Computed values

NiCu3 (Pm-3m); anisotropic Eliashberg theory in r2SCAN; superconducting transition temperature from anisotropic Eliashberg theory in r2SCAN, including any correction for spin-orbit coupling 0.0 K
LaHg2 (P6/mmm), (11-22) surface; r2SCAN meta-GGA; vacuum work function 3.3 eV
orthorhombic calcium hafnate (Pnma); BSE on r2SCAN; linear dichroism at the O 1s absorption edge 1.79 Mb; BSE core-exciton binding energy of the first O K-edge peak 0.7 eV
(210)-oriented iron diboride surface (Pnma), NSP calculation; DFT (PBEsol); vacuum work function 4.7 eV
HfZr<sub>3</sub>BN<sub>3</sub> (Pm-3m); Eliashberg theory (on r2SCAN's linear response, with PBEsol's spin-orbit correction); ξ<sub>0</sub> (clean limit, r2SCAN + any SOC correction) 124 nm; r2SCAN λ⟨ω²⟩ with spin-orbit correction where applied 1075 meV²; ω<sub>log</sub> (r2SCAN, with any SOC correction) 29.0 meV
eta carbide (Fe<sub>2</sub>C); r2SCAN meta-GGA; E<sub>f</sub> 0.2 eV/atom; vs experimental value: Fe2C (phase not stated): formation enthalpy = 4.93 kcal/mol (298 K)
monoclinic lithium metatitanate; HSE06 hybrid DFT; calculated E<sub>g</sub>^dir 4.96 eV
SrTa2Sb2O9 (I4/mmm), (310) surface; r2SCAN meta-GGA (remark: perhaps lowered by a distortion); surface energy γ 0.7 J/m^2
(01-18)-oriented ScTi<sub>2</sub>N<sub>2</sub> surface (R-3m); r2SCAN meta-GGA; vacuum work function 2.9 eV
HfZr<sub>3</sub>N (Pmn2<sub>1</sub>); r2SCAN meta-GGA; density 8.06 g cm⁻³; signed distance to the hull of all other phases (positive above) 17 meV per atom; E<sub>coh</sub> 6.47 eV/atom; total density of states (TDOS) at E<sub>F</sub> 0.61 per eV per atom
Zr3Sb (I-4); r2SCAN meta-GGA; bulk modulus B 110 GPa
Mg<sub>3</sub>ZnTe<sub>4</sub> (P-43m); HSE06 hybrid DFT; net spin moment 0.0 μ_B/atom